{"compound": "Ca2Pd", "space_group": "I4/mmm", "method": "PBEsol", "elastic tensor component C33 [GPa]": 43.50, "elastic tensor component C44 [GPa]": 15.46, "direction-averaged ωp [eV]": 4.013, "Drude ħω_p (ab-plane component) [eV]": 3.766, "unscreened plasma frequency along c [eV]": 4.466, "orientationally averaged ρλ figure of merit [10⁻¹⁶ Ω m²]": 18.67}
{"compound": "O8 Sb2 Sc1 Y1", "space_group": "I-4m2", "method": "PBEsol", "elastic tensor component C33 [GPa]": 291.4, "elastic tensor component C44 [GPa]": 55.74, "highest phonon frequency at q = 0 for the cell used in the calculation [cm⁻¹]": 819.9, "νH": 0.349, "longitudinal sound velocity vl (polycrystalline) [km/s]": 6.235, "transverse elastic wave velocity in the polycrystal [km/s]": 2.999}
{"compound": "Sr4 Tl1 Zn1", "space_group": "P4/mmm", "method": "HSE12s", "elastic tensor component C33 [GPa]": 29.53, "elastic tensor component C44 [GPa]": 14.05, "νH": 0.180, "longitudinal sound velocity vl (polycrystalline) [km/s]": 2.964, "transverse elastic wave velocity in the polycrystal [km/s]": 1.851, "Debye temperature from elastic constants [K]": 176.7}
{"compound": "LiCo2IO6", "space_group": "R3", "method": "PBEsol", "elastic tensor component C33 [GPa]": 186.2, "elastic tensor component C44 [GPa]": 92.34, "νH": 0.276, "longitudinal sound velocity vl (polycrystalline) [km/s]": 6.532, "transverse elastic wave velocity in the polycrystal [km/s]": 3.636, "Debye temperature from elastic constants [K]": 565.8}
{"compound": "SrCaCd2Sn2", "space_group": "P3m1", "method": "PBEsol", "elastic tensor component C33 [GPa]": 64.56, "elastic tensor component C44 [GPa]": 38.65, "νH": 0.217, "longitudinal sound velocity vl (polycrystalline) [km/s]": 3.809, "transverse elastic wave velocity in the polycrystal [km/s]": 2.290, "Debye temperature from elastic constants [K]": 252.0}
{"compound": "Al3 Ni1 Ta2", "space_group": "P6₃/mmc", "method": "PBEsol", "elastic tensor component C33 [GPa]": 364.4, "elastic tensor component C44 [GPa]": 122.6, "νH": 0.218, "longitudinal sound velocity vl (polycrystalline) [km/s]": 6.011, "transverse elastic wave velocity in the polycrystal [km/s]": 3.612, "Debye temperature from elastic constants [K]": 488.3}
{"compound": "Ti3CN2", "space_group": "P-3m1", "method": "PBEsol", "elastic tensor component C33 [GPa]": 533.2, "elastic tensor component C44 [GPa]": 223.2, "direction-averaged ωp [eV]": 6.614, "Drude ħω_p (ab-plane component) [eV]": 6.579, "unscreened plasma frequency along c [eV]": 6.685, "orientationally averaged ρλ figure of merit [10⁻¹⁶ Ω m²]": 7.709}
{"compound": "Nb1 Rh2 Ti5", "space_group": "P-4m2", "method": "PBEsol", "elastic tensor component C33 [GPa]": 259.3, "elastic tensor component C44 [GPa]": 22.29, "νH": 0.417, "longitudinal sound velocity vl (polycrystalline) [km/s]": 5.404, "transverse elastic wave velocity in the polycrystal [km/s]": 2.040, "Debye temperature from elastic constants [K]": 276.6}
{"compound": "BaPdN", "space_group": "P42/mmc", "method": "PBEsol", "elastic tensor component C33 [GPa]": 112.7, "elastic tensor component C44 [GPa]": 30.22, "νH": 0.317, "longitudinal sound velocity vl (polycrystalline) [km/s]": 4.461, "transverse elastic wave velocity in the polycrystal [km/s]": 2.310, "Debye temperature from elastic constants [K]": 282.1}
{"compound": "HfTiMoAu", "space_group": "P4mm", "method": "PBEsol", "elastic tensor component C33 [GPa]": 226.6, "elastic tensor component C44 [GPa]": 45.53, "νH": 0.362, "longitudinal sound velocity vl (polycrystalline) [km/s]": 4.330, "transverse elastic wave velocity in the polycrystal [km/s]": 2.012, "Debye temperature from elastic constants [K]": 261.9}
{"compound": "CuAu-ordered CuAlS₂", "method": "r²SCAN", "elastic tensor component C33 [GPa]": 117.2, "elastic tensor component C44 [GPa]": 50.92, "νH": 0.315, "longitudinal sound velocity vl (polycrystalline) [km/s]": 6.348, "transverse elastic wave velocity in the polycrystal [km/s]": 3.297, "Debye temperature from elastic constants [K]": 417.0}
{"compound": "CsN3", "space_group": "R-3m", "method": "PBEsol", "elastic tensor component C33 [GPa]": 28.67, "elastic tensor component C44 [GPa]": 1.91, "νH": 0.403, "longitudinal sound velocity vl (polycrystalline) [km/s]": 2.541, "transverse elastic wave velocity in the polycrystal [km/s]": 1.025, "Debye temperature from elastic constants [K]": 115.4}